Simulation summary

O_i in a-In-Ga-Zn-O (In:Ga:Zn = 1:4:1), at a site where it rests at charge 0 as a peroxide ion, with O bonded to Ga at 2.06 Å, In at 2.26 Å, Zn at 2.29 Å, and O bonded to Ga at 1.97 Å, In at 2.17 Å, Fermi level at the conduction band minimum, against ½O2 by DFT-r2SCAN (remark: a learned potential made the glass; not checked against measurements, and a related check on crystals missed; one site in one model) => formation energy (charge -2) -1.03 eV